First-principles data

Within HSE06, B5P2AsBi2 (C2) is found to have an energy of formation of 0.18 eV/atom.

Within N12, CuNb₂Pt (No. 139) is found to have an energy of formation of -0.24 eV/atom.

Within PBEsol, SrCdH2O2F2 (Pm) is found to have an energy of formation of -2.09 eV/atom.

Cs2PdCuCl6 (I4/mmm) was studied in HSE06, where its energy of formation equals -1.22 eV/atom.

Bi₄Cl₄OS₃ (No. 156) was studied in PBEsol (remark: doubtful: it includes the strain energy of another functional's geometry), where its energy of formation equals -0.70 eV/atom.

ordered Sn₀.₅Ge₀.₅Pb₃ (No. 156) was studied in PET-MAD-S 1.6 (machine-learned potential), where its energy of formation equals 0.21 eV/atom.

Within r2SCAN, BeCd₂SeTe₃Zn (No. 38) is found to have an energy of formation of -0.56 eV/atom.

Ag₅Zn (No. 47) was studied in r2SCAN, where its energy of formation equals -0.01 eV/atom.

Within WC, HfVGe (P4/nmm) (remark: doubtful: it includes the strain energy of another functional's geometry) is found to have an energy of formation of -0.67 eV/atom.

CdMgTe₄Zn₂ (No. 6) was studied in MS-PBEl, where its energy of formation equals -0.55 eV/atom.

Within BLYP, Ag₄Al₂HfTi (No. 187) (remark: doubtful: it includes the strain energy of another functional's geometry) is found to have an energy of formation of 0.01 eV/atom.

Within MACE-MPA-0 (machine-learned potential), Sc2Mn2Al (Immm) is found to have an energy of formation of -0.20 eV/atom.